DFT results

[WC] cubic Pt3Ta [Pm-3m]: density of states within about 0.2 eV of the Fermi level = 1.274 states/eV per atom, mean Fermi velocity = 2.546 10⁵ m/s
[DFT (r2SCAN)] MoMn2Al [Fm-3m], -4.5% biaxial strain in the (001) plane, other dimensions held (remark: doubtful): density of states within about 0.2 eV of the Fermi level = 0.494 states/eV per atom, mean Fermi velocity = 3.235 10⁵ m/s, spin polarisation near the Fermi level = 15.93 %, largest spin moment on one atom = 3.160 μB, energy relative to the unstrained cell = 56.83 meV/atom, mean in-plane stress, positive in tension = -15.17 GPa
[LAK] cubic BaNaRb2F6 [Fm-3m] (remark: doubtful: the average over energy may be far from the value at the Fermi level itself, and can even change the other way): density of states within about 0.2 eV of the Fermi level = 1.253 states/eV per atom
[hybrid DFT (HSE06)] Nb4CN2 [I-4m2]: density of states within about 0.2 eV of the Fermi level = 0.361 states/eV per atom
[hybrid DFT (HSE06)] orthorhombic SnTaHf2 [Cmcm]: density of states within about 0.2 eV of the Fermi level = 0.620 states/eV per atom
[r2SCAN-L] tetragonal Ir2Hf2Ca [I4/mmm], on the lattice of CaNb2Ir2: density of states within about 0.2 eV of the Fermi level = 0.687 states/eV per atom
[vdW-DF3-opt2] Heusler SnFe2Ti [Fm-3m], +3.6% shear strain between [001] and [110]: density of states within about 0.2 eV of the Fermi level = 0.275 states/eV per atom, mean Fermi velocity = 1.543 10⁵ m/s, energy relative to the unstrained cell = 6.090 meV/atom, shear stress = 4.020 GPa
[optPBE-vdW] trigonal Sc2Si [P-3m1]: density of states within about 0.2 eV of the Fermi level = 1.313 states/eV per atom, mean Fermi velocity = 1.874 10⁵ m/s
[PBEsol+SOC] rhombohedral Pb2FeKO6 [R3] (remark: not the ground state): density of states within about 0.2 eV of the Fermi level = 0.175 states/eV per atom, largest spin moment on one atom = 2.146 μB, largest orbital moment on one atom, in size = 0.005 μB
[MGGAC] rhombohedral CuRh3Ca2 [R-3m]: density of states within about 0.2 eV of the Fermi level = 0.843 states/eV per atom
[DFT (PBEsol)] WV [Pm-3m]: density of states within about 0.2 eV of the Fermi level = 0.793 states/eV per atom, mean Fermi velocity = 5.930 10⁵ m/s
[hybrid DFT (HSE06)] La3Al [Pm-3m]: density of states within about 0.2 eV of the Fermi level = 1.040 states/eV per atom, mean Fermi velocity = 4.251 10⁵ m/s
[DFT (r2SCAN)] rhombohedral BSb [R-3m]: density of states within about 0.2 eV of the Fermi level = 0.040 states/eV per atom
[r2SCAN+rVV10] Hf3ZrC2N2 [Pmm2]: density of states within about 0.2 eV of the Fermi level = 0.176 states/eV per atom
[DFT (r2SCAN)] trigonal RuK2O2F [P-3m1]: density of states within about 0.2 eV of the Fermi level = 0.452 states/eV per atom, spin polarisation near the Fermi level = -97.19 %, largest spin moment on one atom = 0.667 μB
[GFN1-xTB (tight binding)] epsilon-TiO, +1.5% biaxial strain in the (0001) plane: density of states within about 0.2 eV of the Fermi level = 0.958 states/eV per atom, mean in-plane stress, positive in tension = 5.161 GPa
[hybrid DFT (HSE06)] tetragonal Mo3Nb5 [P4/mmm], +2% biaxial strain in the (100) plane: density of states within about 0.2 eV of the Fermi level = 0.747 states/eV per atom, energy relative to the unstrained cell = 17.41 meV/atom, mean in-plane stress, positive in tension = 7.865 GPa
[DFT (r2SCAN)] trigonal Ga3SbN3As [P3m1], on the lattice of Ga3AlN3As: density of states within about 0.2 eV of the Fermi level = 0.180 states/eV per atom
[optB88-vdW] tetragonal Ga2CdSc3 [P4/mmm]: density of states within about 0.2 eV of the Fermi level = 0.644 states/eV per atom
[GFN1-xTB (tight binding)] GeSi3 [Cc]: density of states within about 0.2 eV of the Fermi level = 0.107 states/eV per atom
[DFT (LDA)] trigonal Al2B2P3As [P3m1], +3% shear strain between [0001] and [11-20]: density of states within about 0.2 eV of the Fermi level = 0.078 states/eV per atom, energy relative to the unstrained cell = 1.945 meV/atom, shear stress = 1.304 GPa
[DFT (LDA)] TiV2Si6 [C222], on the lattice of TiNb2Si6: density of states within about 0.2 eV of the Fermi level = 0.378 states/eV per atom
[HSE12s] rhombohedral Rh5Mg [R32], -1.2% biaxial strain in the (0001) plane: density of states within about 0.2 eV of the Fermi level = 0.945 states/eV per atom, energy relative to the unstrained cell = 5.950 meV/atom, mean in-plane stress, positive in tension = -5.541 GPa
[r2SCAN+SOC] rhombohedral ordered Sn0.25Ge0.75 [R-3m], +3% uniaxial strain along [11-20], other dimensions held: density of states within about 0.2 eV of the Fermi level = 0.041 states/eV per atom